Simulation summary

One impact of a neutral 25 eV H atom on fluorinated monoclinic HfO2(-111), with 18.3 F per nm² (incident along the normal, on a line that passes 1.14 Å from F 1.0 Å above the top and 1.30 Å from Hf 0.5 Å below the top, slab at 0 K, at the moment of the greatest force on the projectile) was studied in PBEsol on r²SCAN geometries (remark: not checked against measurements; one trajectory, not a mean), where its potential energy relative to the slab at rest and the projectile at infinity equals 14.37 eV. Within r²SCAN (VASP), carbon on a gallium site at an antiphase domain boundary lying on (110) in GaSb (gallium(III) antimonide) [F-43m] (net charge +1 e) is found to have a net atomic charge of C from Bader analysis, site nearest the fault plane of -1.1 e, a d_min(C–Ga) at the site closest to the fault plane of 2.112 Å, an off-center displacement of C at the site closest to the fault plane of 0.07 Å, a net atomic charge of C from Bader analysis, far from the fault of -1.1 e, a shortest C–Sb bond length far from the fault of 2.312 Å and an off-center displacement of C far from the fault of 0.03 Å. The reaction BH3(g) → BH2* + H* (dissociative adsorption; BH2 goes to the Ge rest atom and H to the Ge adatom) at an adatom and the nearest rest atom (bare Ge and bare Ge) on clean Ge(111)-(2×2) adatom reconstruction (in-plane supercell area 1.66 nm²) was studied in RPBE//r²SCAN+rVV10 (remark: not checked against measurements; other bonds change too), where its reaction energy ΔE, separated reactants → product equals -0.08 eV. interfacial C at coincident Ru(0001)/TaN(0001) (WC type, Ta-terminated) (one impurity atom per 1.01 nm², near-coincidence match of 16:13 surface cells, in-plane rotation 13.9°, misfit accommodated by straining TaN 2.2% and 2.2%) was studied in RPBE (remark: the same calculation in r2SCAN missed its lab check; an idealized interface, with no sites tried inside the TaN; the conductor would break within itself first), where its Rice-Wang embrittlement energy per solute atom, signed negative for embrittlers and positive for cohesion enhancers, solute ending up on the TaN fracture surface equals -0.10 eV. The reaction Y* + Ga(CH3)3(g) → [1 Ga in Y's place]* + Y(CH3)3(g) at a top Y atom (originally bonded to 5 O) on bare bixbyite Y2O3(111) (1.94 nm² cell) was studied in r²SCAN+rVV10 (remark: not checked against measurements), where its reaction energy ΔE of the surface conversion equals 5.67 eV. Within rev-vdW-DF2, Ge substituting for one Rh atom at a depth of 0.2 Å in Al/Rh-terminated RhAl(110) (remark: this method missed its lab check on pure metals) is found to have a substitution energy E_sub (Ge on the Rh site, elemental solid reference states) of 1.41 eV and a ΔE_seg (this site minus the equivalent site at 4.3 Å depth) of -2.24 eV. Within B3LYP-D4/C-PCM with no outer waters, [Ce(C2H5NO2)(OH)(H2O)5]3+ in water (distorted dodecahedral, singlet, ligand bound by 2 carboxyl O, protonated at amine N; ligand, in any protonation state: glycinate) is found to have a highest normal-mode frequency (harmonic) of 3823 cm^-1. Within PBEsol ΔSCF on r²SCAN+rVV10 geometries, a Cl atom (bonded to 3 Ru of the surface; one of 2 alike) of reacted SOCl2 (split into OS (on Ru) and 2 × Cl (on Ru)) on adsorbate-free Ru (0001) facet (coverage = 0.99/nm2) (remark: other products may be lower) is found to have a Cl 2p3/2 core-level binding energy relative to EF (calibrated against one experimental peak) of 198.94 eV. The reaction Zn* + 2 F* + HI(g) → Zn vacancy + ZnFI(g) + HF(g) at a top Zn atom (originally bonded to 5 F) on ZnF2(110) facet (1.65 nm² slab cell) was studied in ωB97M-V//r²SCAN+rVV10 (remark: r2SCAN+rVV10 missed its lab check on which materials etch), where its net reaction energy per atom removed equals 2.89 eV. Within PBEsol ΔSCF on r²SCAN+rVV10 geometries, a C atom (bonded to 2 H, C and S) of intact adsorbed EtSH on bare AlN(10-10) (coverage 1.08 per nm²) (remark: its lab check passed, but had no case like this; at best metastable, as a reacted form is lower) is found to have a binding energy Eb of the carbon 1s level with respect to the vacuum level of the surface without adsorbates (calibrated to one measured line) of 290.93 eV. An O atom (bonded to 3 In and 1 Ga; 3.87 Å from the defect) at interstitial H (charge -1; as H on metal; nearest metals In at 1.9 Å, In at 2.0 Å, In at 2.2 Å, Zn at 2.9 Å and Ga at 3.2 Å) in amorphous In-Ga-Zn oxide (In:Ga:Zn = 2:2:1) was studied in HSE06 on r²SCAN geometries (remark: such values missed their lab check; a learned potential made the glass; usually not the lowest form at this charge), where its C_Q(¹⁷O) equals -3.23 MHz. Within RPBE, substitutional Al on the Sc site at the Σ5 (310)[001] symmetric tilt grain boundary in L1₂-ordered Al3Sc (interface area per antisite atom A = 1.06 nm²) (remark: not checked against measurements) is found to have a segregation energy at the most stable site, relative to a substitutional site in bulk Al3Sc (negative = favorable segregation) of -0.78 eV. Within r²SCAN on HSE06 geometries, the titanium interstitial (Ti_i) in 4H-carborundum (4H polytype, charge +1, spin 3/2, about C3v symmetry, nucleus: C with 4 Si at 1.86 to 1.89 Å, 3.94 Å from the atom with the most spin, mean of 3 alike) is found to have a spin density integrated over the atom's Voronoi cell of 0.009 electrons. The reaction Sr-O + H2O → Sr-OH + H-O of one molecule with one Sr-O bond in non-crystalline SrTiO3 (one representative site: d(Sr–O) = 2.59 Å, attacked Sr neighbors 7 O, leaving O neighbors 1 Ti + 3 Sr, ∠Sr–O–X = 89°, 97°, 110° from this bond) was studied in r²SCAN+rVV10 (remark: barely checked against measurements; a learned potential made the glass; other bonds change too; probably about 0.2 eV too low, to judge by coupled cluster on molecules; the search is unsure in glasses with a metal; the attacked bond doesn't fully break), where its TS energy (relative to the isolated molecule and bare glass) equals 0.12 eV and its energy barrier relative to the most stable pre-reaction complex at the bond equals 0.25 eV. O vacancy in the vicinity of the a-In3GaZn2O8/a-Al2O3 interface (1.3 angstroms inside the In3GaZn2O8 (amorphous) from interface 1) was studied in HSE (remark: one site in one model; one charge is only metastable; the glass itself may hold the carrier; a nearby site is lower; a lower state of another sort isn't counted; a lower structure may be missing; this method missed its lab check), where its (+2/0) charge transition level above the VBM of amorphous In3GaZn2O8 equals 2.75 eV. The mean spectrum of 8 random O atoms in amorphous In-Ga-Zn-O (In:Ga:Zn = 1:1:4) (no defects, quench #2, broadening = 1 eV, energy calibrated to expt. ZnO peak) was studied in r²SCAN with a full core hole (remark: not checked against measurements; a learned potential made the glass), where its O K-edge peak absorption cross section (single peak) equals 1.06 Mb. Within r²SCAN + Boltzmann transport with a constant relaxation time, ScCu4In [F-43m] (DFT-r2SCAN optimised crystal structure) (remark: this method missed its lab check on Hall coefficients for a constant mean free path; the mean Hall coefficient's sign depends on the scattering that is assumed) is found to have a low-field Hall coefficient R0 at T = 295 K of -133 ×10⁻¹⁰ m³/C. Within HSE06+rVV10 on r²SCAN+rVV10 geometries, one Mn atom on suspended single-layer 1H-WSe2 with a pair of neighbouring V_Se in the upper face (remark: not checked against measurements) is found to have a permeation barrier through the sheet from the upper side, relative to the adsorption site where the atom lands of 3.59 eV and a penetration barrier from below, relative to the landing site of 1.46 eV. GaN (gallium mononitride) [P63mc] (wurtzite, uniaxial tension along [10-11], all other stress components relaxed) was studied in RPBE, where its true stress at 1% elongation equals 2.31 GPa, its true stress at 2.5% elongation equals 5.72 GPa, its true stress at 5% elongation equals 11.4 GPa, its true stress at 7.5% elongation equals 16.6 GPa, its true stress at 10% elongation equals 21.4 GPa and its true stress at 12.5% elongation equals 25.4 GPa. an adlayer of atomic Cl on Si-terminated Mo3Si(110) (1.35 nm² cell) was studied in r²SCAN+rVV10//rev-vdW-DF2 (remark: not checked against measurements; the surface itself rearranges; at best metastable in rev-vdW-DF2; may be far too high, as forms that rebuild the surface were set aside), where its mean energy of formation per adsorbate from Cl2(g) at 13.3 per nm² equals -1.45 eV. The ligand transfer F* + Hhfac → hfac* + HF, which hands hfac to a top Al atom (originally bonded to 5 F) on non-crystalline AlF3 (1.39 nm² slab cell) was studied in RPBE//r²SCAN+rVV10 (remark: not checked against measurements; one site of one small amorphous model), where its adsorption energy before reaction (negative if bound) equals -0.37 eV, its energy change from the separated reactants to the products as adsorbed, desorption not included equals 1.11 eV and its ΔEr between separated reactants and separated products, surface in its lowest-lying structure found equals 0.28 eV. Within r²SCAN+rVV10+SOC, Bi_S in free-standing monolayer 1T-SnS2 (remark: such values missed their lab check) is found to have a (0/1+) defect level above the top of the valence band of 0.89 eV, a (0/1+) defect level below the bottom of the conduction band of 1.06 eV, an absolute (+1/0) transition level (vacuum level = 0) of -6.22 eV, a (1−/0) defect level above the top of the valence band of 1.49 eV, a (1−/0) defect level below the bottom of the conduction band of 0.46 eV and an absolute (0/-1) transition level (vacuum level = 0) of -5.62 eV. Within HSE06//r²SCAN+rVV10, the reaction H(g) → H(surface) on Si(111):H (one H atop each top-layer Si atom) at an added H coverage of 10.4 per nm² (1.15 nm² slab cell) (remark: r2SCAN+rVV10 missed its lab check on metals; a rebuilt layer, which a real surface needn't reach) is found to have a mean energy of reaction for building up this coverage from zero of -2.19 eV. Within optB88-vdW//rev-vdW-DF2, Si2Cl6* dissociation into SiCl2SiCl3* and Cl* on the Si-terminated (112) surface of tetragonal MoSi2 with 9.7 preadsorbed O atoms per nm² (slab cell with a surface area of 1.24 nm²) (remark: not checked against measurements; the surface itself rearranges; the layer rearranges into a lower form than its reference; the layer has a lower arrangement that the search missed; the search may have missed a lower arrangement of the layer; may include a further rebuilding of the surface) is found to have a reaction energy with each species adsorbed separately of -1.24 eV.